CuCd2GaTeS3 (space group Cm) | r²SCAN | hole eff. mass (directional harmonic avg.): 0.454 m₀ | ΔH_mix relative to CuCd2GaTe4 (I-42m) and CuCd2GaS4 (I-42m): 29.35 meV/atom
Cr2AsPS8 (space group Cm) | r²SCAN+rVV10 | hole eff. mass (directional harmonic avg.): 1.145 m₀ | polycrystalline shear modulus in the Voigt-Reuss-Hill approximation: 21.06 GPa | E_Hill: 51.92 GPa | maximum local spin moment: 2.833 μB | ΔH_mix relative to CrPS4 (C2/m) and CrAsS4 (C2/m): 2.606 meV/atom | Poisson's ratio (Voigt–Reuss–Hill average): 0.233
antimony oxysulfide (Sb2OS2) (space group Cmc21) | WC (remark: doubtful: it relaxed to a cell whose proportions differ from the given one's by over 8%) | hole eff. mass (directional harmonic avg.): 0.372 m₀ | polycrystalline shear modulus in the Voigt-Reuss-Hill approximation: 22.02 GPa | E_Hill: 58.02 GPa | Poisson's ratio (Voigt–Reuss–Hill average): 0.318 | aggregate compressional wave velocity VP: 4.001 km s⁻¹
CdGa2GeO6 (space group C2/c) | r²SCAN (remark: doubtful) | hole eff. mass (directional harmonic avg.): 8.170 m₀
MoTe2 (space group P-6m2), sheet, 4 layers | LDA | hole eff. mass (directional harmonic avg.): 3.218 m₀
Ti2Fe3Sb2 (space group R3m) | r²SCAN+rVV10 | hole eff. mass (directional harmonic avg.): 0.795 m₀
Ag3PO3 (space group R3c) | r²SCAN | hole eff. mass (directional harmonic avg.): 0.591 m₀
InSc3O6 (space group Cm) | LDA | hole eff. mass (directional harmonic avg.): 2.518 m₀
Zn2PBr (space group I-42d) | GGA-PBEsol (remark: doubtful) | hole eff. mass (directional harmonic avg.): 0.685 m₀
W2S3Te (space group P2/m), 2D sheet, 3-layer | TASK | hole eff. mass (directional harmonic avg.): 0.819 m₀
Ba2SeH2 (space group P-3m1) | GGA-PBEsol | hole eff. mass (directional harmonic avg.): 0.634 m₀ | polycrystalline shear modulus in the Voigt-Reuss-Hill approximation: 18.81 GPa | E_Hill: 47.64 GPa | elastic constant C11: 56.52 GPa | elastic constant C12: 19.11 GPa
CdHg2S3 (space group Cmc21) | MS1 | hole eff. mass (directional harmonic avg.): 0.143 m₀
Ag3Hg2In3Te4Se4 (space group P2) | HSE | hole eff. mass (directional harmonic avg.): 0.167 m₀ | ΔH_mix relative to Ag3Hg2In3Te8 (P-4) and Ag3Hg2In3Se8 (P-4): 12.19 meV/atom
CaTlSCl (space group R3m), 2D sheet, 1 monolayer | LDA | hole eff. mass (directional harmonic avg.): 5.081 m₀
Sr2Y2Au2Se3S3 (space group Pm) | GGA-PBEsol | hole eff. mass (directional harmonic avg.): 0.605 m₀
In4Sb4SeS3 (space group Cm) | r²SCAN+D3(BJ) | hole eff. mass (directional harmonic avg.): 0.926 m₀ | ΔH_mix relative to InSbSe (Pm) and InSbS (Pm): -1.169 meV/atom
BaSrBiCl (space group Cm) | rev-vdW-DF2 | hole eff. mass (directional harmonic avg.): 0.371 m₀
YScAl2N4 (space group R3m) | r²SCAN | hole eff. mass (directional harmonic avg.): 0.434 m₀
GaB3N4 (space group P-43m) | LMBJ | hole eff. mass (directional harmonic avg.): 0.707 m₀
SnGe2SeTe2 (space group Cm) | r²SCAN (remark: doubtful: the gap is so narrow that the bands may be inverted) | hole eff. mass (directional harmonic avg.): 0.060 m₀
Ge2O3 (space group R-3) | r²SCAN+rVV10 | hole eff. mass (directional harmonic avg.): 0.676 m₀ | 50th-percentile optical transition energy: 8.053 eV
SiBiTe3 (space group P-31m) | TASK | hole eff. mass (directional harmonic avg.): 0.619 m₀
SrPb2O2Cl2 (space group C2/m) | HSE (remark: doubtful) | hole eff. mass (directional harmonic avg.): 2.447 m₀
Li2MgZrS4 (space group P2/m) | r²SCAN | hole eff. mass (directional harmonic avg.): 0.641 m₀ | polycrystalline shear modulus in the Voigt-Reuss-Hill approximation: 37.65 GPa | E_Hill: 92.71 GPa | Poisson's ratio (Voigt–Reuss–Hill average): 0.231 | aggregate compressional wave velocity VP: 6.015 km s⁻¹ | shear sound speed (polycrystalline): 3.557 km s⁻¹
K2PdZnCdCl8 (space group Cm) | r²SCAN (remark: doubtful) | hole eff. mass (directional harmonic avg.): 4.002 m₀
Ca2In2S5 (space group P-3m1) | LDA | hole eff. mass (directional harmonic avg.): 0.599 m₀
SrGaAlSe4 (space group P4/nbm) | GGA-PBEsol | hole eff. mass (directional harmonic avg.): 0.690 m₀ | polycrystalline shear modulus in the Voigt-Reuss-Hill approximation: 20.58 GPa | E_Hill: 51.38 GPa | elastic constant C11: 53.78 GPa | elastic constant C12: 20.51 GPa
ZnHgSSe (space group Cc) | GGA-PBEsol (remark: doubtful: the gap is so narrow that the bands may be inverted) | hole eff. mass (directional harmonic avg.): 0.075 m₀
GeSbTe (space group Pnna), sheet, 1 layer | rVV10 | hole eff. mass (directional harmonic avg.): 0.618 m₀
Ge6TeS5 (space group Cm) | rev-vdW-DF2 | hole eff. mass (directional harmonic avg.): 0.223 m₀
TlIn2N3O6 (space group C2) | GGA-PBEsol | hole eff. mass (directional harmonic avg.): 0.907 m₀ | highest zone-center phonon frequency of the computed cell: 1289 cm^-1
KLi2AsBr6 (space group R-3) | r²SCAN | hole eff. mass (directional harmonic avg.): 2.426 m₀